DFT results

formula	case	method	remark	isotropic ⁶⁹Ga hyperfine coupling a [MHz]	axial ⁶⁹Ga hyperfine coupling b (A∥ = a + 2b) [MHz]
alpha-gallium mononitride	F–P complex (F_{i}–P_{N}), charge 0, spin 1/2, about Cs symmetry, nucleus: Ga with 3 N at 1.92 to 1.95 Å, 1 F at 2.11 Å and 1 P at 2.35 Å, 2.35 Å from the atom with the most spin	DD-PBE0 on HSE06 geometries	this charge is never the stable one; the isotropic part lacks core polarization	17.6	20.9
beta-gallium sesquioxide	missing Ga atom, charge -1, spin 1, on the Ga site with 4 O at a mean 1.84 Å, about C2h symmetry, nucleus: Ga with 6 O at 1.92 to 2.09 Å, 1.97 Å from the atom with the most spin, mean of 4 alike	DFT-HSE06	the isotropic part lacks core polarization	-43.2	-0.22